Within DFT (r2SCAN), the P_i defect in molybdenum [No. 229] (most stable position, P coordination: 6 Mo) is found to have a Bader charge on P of -0.97 e and a V_Bader(P) of 13.0 Å3.
Within DFT (r2SCAN), the S_P defect in zinc-blende indium(III) phosphide [No. 216] (charge +1, atom: P with 4 In at 2.54 to 2.58 Å, 4.2 Å from the defect) is found to have a ground-state q_Bader(P) of -0.82 e and a change in P Bader charge relative to the perfect crystal of 0.00 e.
Within r2SCAN on r2SCAN+rVV10 geometries, a P atom (in HP; bonded to H, and to O and 2 Ir of the surface) of reacted PH3 (split into HP (on Ir and O), OH (with O from the slab, with no bond to the surface) and H (on Ir)) on Ir(111), with a quarter layer of O in fcc hollows (2×2) (coverage 0.98 per nm²) (remark: other products may be lower) is found to have a ground-state partial charge on P from Bader analysis of 1.61 e, a Q_Bader of P (final state, incl. core-hole charge) of 0.72 e and an increase in the adsorbate's Bader electron population with the core hole (an overestimate of the charge transfer) of 1.35.
A P atom (bonded to 4 Cu of the surface) of reacted PCl3 (split into P (on Cu) and 3 × Cl (on Cu)) on Cu(111) (clean surface) (at a coverage of 1.14/nm²) was studied in r2SCAN on r2SCAN+rVV10 geometries (remark: other products may be lower), where its ground-state partial charge on P from Bader analysis equals -0.27 e, its Q_Bader of P (final state, incl. core-hole charge) equals -0.59 e and its increase in the adsorbate's Bader electron population with the core hole (an overestimate of the charge transfer) equals 1.32.
Within DFT (r2SCAN), (111) cleavage with P replacing Si atoms at the fracture plane in silicon [No. 227] (P at the cleaved surface after relaxation, P areal density 1.95 nm⁻², i.e. 1 per 4 in-plane primitive cells, uncharged cell, interlayer spacing 2.36 Å at the cut) is found to have a Bader charge on P of -1.25 e, a d_min(P-Si) of 2.326 Å, a vertical position of P with respect to the outermost host atom (positive outward) of 0.22 Å and a local magnetic moment on P of 0.01 Bohr magnetons.
Within DFT (r2SCAN), P on Ru's site at the I1 stacking fault on (0001) in Ru [P63/mmc] is found to have a Bader charge of P at the site nearest the fault plane of -0.40 e, a nearest-neighbour distance of P at the site closest to the fault plane of 2.638 Å, a Bader charge of P far from the fault of -0.37 e, a dNN(P) far from the fault of 2.597 Å and a relaxation volume Ω_rel in the bulk-like region distant from the fault of -1.3 Å3.
P substituting for Sb at an intrinsic stacking fault (ISF) on (111) in aluminum antimonide [No. 216] (charge state 0) was studied in r2SCAN (VASP), where its Bader charge of P at the site nearest the fault plane equals -2.1 e, its distance from P on the site closest to the fault plane to its nearest Al neighbor equals 2.450 Å, its distance of the P atom from its nominal position when occupying the site nearest the fault plane equals 0.01 Å, its Bader charge of P far from the fault equals -2.1 e, its distance from P to its nearest Al neighbor in the bulk-like region far from the fault equals 2.447 Å and its off-site shift Δr(P) at a site remote from the fault equals 0.00 Å.
The Vac_P defect in 3C-gallium(III) phosphide (charge -1, atom: P with 4 Ga at 2.35 to 2.38 Å, 3.9 Å from the defect) was studied in DFT (r2SCAN) (remark: the vacancy's electrons may be shared out unevenly), where its ground-state q_Bader(P) equals -0.80 e and its change in P Bader charge relative to the perfect crystal equals 0.00 e.